According to vdW-DF-C09, monoclinic TaNb3S8 (tantalum niobium sulfide) [P2/m, No. 10] (+2% biaxial strain in the (001) plane) has a near-Fermi-level density of states (DOS, window half-width ≈ 0.4 eV) of 0.523 states/eV per atom.
According to DFT (PBE), tetragonal RbVO2 (rubidium vanadium oxide) [P4/mmm, No. 123] (on the lattice of KVO2) has a net magnetization of 0.50 μ_B/atom.
According to r²SCAN+rVV10, hexagonal lithium zinc antimonide (at 6 GPa) has a calculated bandgap of 0.65 eV.
At the DFT (PBEsol) level, RuCuAl4 [Cmmm] (-1.5% biaxial strain in the (100) plane) shows a near-Fermi-level density of states (DOS, window half-width ≈ 0.2 eV) of 0.326 states/eV per atom, an elastic strain energy of 5.356 meV atom⁻¹ and a mean in-plane stress (negative in compression) of -4.214 GPa.
According to DFT (PBEsol), Ca3CSe [Pm-3m] (on the lattice of Ca3CTe) has a min. optical phonon freq. at Γ (imag. as negative) of -52.68 cm^-1.
At the WC level, tetragonal Cr3Fe3Ga2C2 (chromium iron gallium carbide) [P-4m2, No. 115] shows a near-Fermi-level density of states (DOS, window half-width ≈ 0.2 eV) of 0.850 states/eV per atom, a spin polarisation near the Fermi level of -16.06 % and a largest atomic spin magnetic moment of 1.332 μB.
According to r2SCAN meta-GGA, hexagonal CrP (chromium phosphide) [P63/mmc, No. 194] (started as NiAs type) has an incompressibility of 204 GPa.
At the DFT (PBEsol) level, hexagonal TaC (tantalum carbide) [P-6m2, No. 187] (on the lattice of TaN) shows an average nearest-neighbor distance ⟨d_NN⟩ of 2.216 Å and a mean C-site bond distance (CN = 6) of 2.216 Å.
At the PBE0@PBE level, rhombohedral MgCdSe2 (magnesium cadmium selenide) [R3m, No. 160] (-1% biaxial strain in the (10-10) plane) shows a calculated bandgap of 2.74 eV.
According to HSE06 hybrid DFT, orthorhombic SnSiO4 [Cmmm, No. 65] (+0.5% biaxial strain in the (010) plane) has a calculated lowest direct band-gap energy E_dir of 3.549 eV.
At the r2SCAN meta-GGA level, trigonal intermetallic CuIn2 [P-3m1, No. 164] shows a cell volume per atom of 20.5 Å3/atom.
At the rev-vdW-DF2 level, tetragonal In3P2As [I-4m2, No. 119] shows a Hill-averaged shear modulus G_H of 27.11 GPa, an isotropic Young's modulus in the Voigt–Reuss–Hill (VRH) scheme of 70.07 GPa, a C11 of 98.42 GPa, a C12 of 26.19 GPa, a C13 of 44.33 GPa and a C33 of 79.64 GPa.